Bi2Se6Te (C2/m) by r2SCAN+D4 => IP of the freestanding monolayer 5.94 eV, vacuum-level shift from one side of a freestanding layer to the other 0.00 eV, calculated bandgap difference ΔEg (isolated layer minus bulk crystal) 0.00 eV, 2D magnetization M2D of a freestanding layer 0 μB per nm², exfoliation energy per unit area 21.1 meV/Å^2
AsSb2Se2 (R-3m) by r2SCAN+D4 => IP of the freestanding monolayer 5.344 eV, vacuum-level shift from one side of a freestanding layer to the other 0.00 eV, calculated bandgap difference ΔEg (isolated layer minus bulk crystal) 0.00 eV, 2D magnetization M2D of a freestanding layer 0 μB per nm², exfoliation energy per unit area 20.1 meV/Å^2
CGd2 (R-3m) by r2SCAN+rVV10 => IP of the freestanding monolayer 3.58 eV, vacuum-level shift from one side of a freestanding layer to the other 0.00 eV, calculated bandgap difference ΔEg (isolated layer minus bulk crystal) 0.00 eV, 2D magnetization M2D of a freestanding layer 143.4 μB per nm², exfoliation energy per unit area 92.8 meV/Å^2
In2S5Zn2 (R3m), orbitals: In S Zn by r2SCAN+rVV10 => IP of the freestanding monolayer 5.40 eV, vacuum-level shift from one side of a freestanding layer to the other 3.68 eV, calculated bandgap difference ΔEg (isolated layer minus bulk crystal) -0.37 eV, 2D magnetization M2D of a freestanding layer 0 μB per nm², exfoliation energy per unit area 55.3 meV/Å^2
ScSe2S (Cmcm) by r2SCAN+D4 => IP of the freestanding monolayer 5.09 eV, vacuum-level shift from one side of a freestanding layer to the other 0.00 eV, calculated bandgap difference ΔEg (isolated layer minus bulk crystal) 0.00 eV, 2D magnetization M2D of a freestanding layer 0 μB per nm², exfoliation energy per unit area 21.7 meV/Å^2
Ge4InSn2Te8 (P-1) by r2SCAN+rVV10 => IP of the freestanding monolayer 4.88 eV, vacuum-level shift from one side of a freestanding layer to the other 0.00 eV, calculated bandgap difference ΔEg (isolated layer minus bulk crystal) 0.00 eV, 2D magnetization M2D of a freestanding layer 0 μB per nm², exfoliation energy per unit area 20.7 meV/Å^2
SeTa2 (P4/nmm) by vdW-DF-cx => IP of the freestanding monolayer 3.83 eV, vacuum-level shift from one side of a freestanding layer to the other 0.00 eV, calculated bandgap difference ΔEg (isolated layer minus bulk crystal) 0.00 eV, 2D magnetization M2D of a freestanding layer 0 μB per nm², exfoliation energy per unit area 35.1 meV/Å^2
InSeSn (R-3m), orbitals: In Se Sn by r2SCAN+rVV10 => IP of the freestanding monolayer 4.735 eV, vacuum-level shift from one side of a freestanding layer to the other 0.00 eV, calculated bandgap difference ΔEg (isolated layer minus bulk crystal) 0.00 eV, 2D magnetization M2D of a freestanding layer 0 μB per nm², exfoliation energy per unit area 17.0 meV/Å^2
CrTe5 (P2/m) by r2SCAN+rVV10 => IP of the freestanding monolayer 5.27 eV, vacuum-level shift from one side of a freestanding layer to the other 0.00 eV, calculated bandgap difference ΔEg (isolated layer minus bulk crystal) 0.00 eV, 2D magnetization M2D of a freestanding layer 8.7 μB per nm², exfoliation energy per unit area 23.4 meV/Å^2